With r²SCAN ΔSCF on r²SCAN+rVV10 geometries, we obtain for a surface Cu atom (bonded to 9 Cu, and to Si of the adsorbate; level with the adsorbate-free surface's top heavy atom; Cu-Cu 2.49 to 2.60 Å, Cu-adsorbate Si 2.27 Å) beside reacted SiH3Cl (split into ClH2Si (on Cu) and H (on Cu)) on pristine Cu(111) (θ = 1.14 nm⁻²) (remark: its lab check passed, but had no case like this; other products may be lower) a core-level Cu 2p3/2 binding energy (from the Fermi level, calibrated to one measured line) of 933.12 eV, a core-level Cu 2p3/2 binding-energy shift (relative to the substrate's own line) of 0.32 eV, an initial-state part of the Cu 2p3/2 shift (relative to the substrate's own line) of 0.47 eV and a final-state (screening) part of the Cu 2p3/2 shift (relative to the substrate's own line) of -0.15 eV.